DFT results

tetragonal Rh2PtNi (P4/mmm), Fe-for-Pt substitution, 1 of 8 replaced; DFT-PBEsol; lattice constant a: 3.742 Å; lattice constant c: 3.753 Å; mean distance from the doped site to its 12 nearest neighbours: 2.608 Å; change in volume per atom: -0.841 %
cubic cesium hexabromouranate(IV) (Fm-3m), Ta-for-U substitution, 1 of 4 replaced; DFT-PBEsol; lattice constant a: 10.92 Å; mean distance from the doped site to its 6 nearest neighbours: 2.555 Å; change in volume per atom: -2.022 %
hexagonal Ti3GaN2 (P63/mmc), O-for-N substitution, 1 of 16 replaced; DFT-r2SCAN; lattice constant a: 2.990 Å; lattice constant c: 18.20 Å; mean distance from the doped site to its 6 nearest neighbours: 2.155 Å; change in volume per atom: -0.083 %
Cu3Au-type Ni3Sn, Nb-for-Sn substitution, 1 of 8 replaced; DFT-r2SCAN; lattice constant a: 3.681 Å; mean distance from the doped site to its 12 nearest neighbours: 2.567 Å; change in volume per atom: -0.575 %
Cs2NaTiBr6, (110) film, about 8 Å thick; DFT-PBEsol; lattice constant a: 7.676 Å; lattice constant b: 10.86 Å; mean distance to the nearest neighbour: 2.801 Å; height between the outermost atoms: 7.100 Å
Mg4AgIn5, (110) film, about 9 Å thick; DFT-PBEsol; lattice constant a: 4.529 Å; lattice constant b: 21.32 Å; mean distance to the nearest neighbour: 3.054 Å; height between the outermost atoms: 7.149 Å
trigonal NaInTiF6 (P312); DFT-HSE06; lattice constant a: 5.723 Å
tetragonal LaRu2In2B (P4/mmm); DFT-r2SCAN; lattice constant a: 4.307 Å; lattice constant c: 6.057 Å
tetragonal cesium strontium chloride; DFT-HSE06; lattice constant a: 7.910 Å; lattice constant c: 5.765 Å
monoclinic ScInTe3 (Cc), Y-for-Sc substitution, 1 of 6 replaced; r2SCAN+rVV10; lattice constant a: 4.304 Å; lattice constant b: 21.94 Å; lattice constant c: 7.097 Å; mean distance from the doped site to its 6 nearest neighbours: 3.069 Å; change in volume per atom: 1.501 %
Ga7AlP2As6 (R3m); DFT-r2SCAN; lattice constant a: 3.969 Å; lattice constant c: 77.81 Å
tetragonal tantalum phosphide (I41md), Mn-for-Ta substitution, doped with 10% manganese; DFT-r2SCAN; lattice constant a: 3.317 Å; lattice constant c: 11.38 Å; mean distance from the doped site to its 6 nearest neighbours: 2.511 Å; change in volume per atom: -0.579 %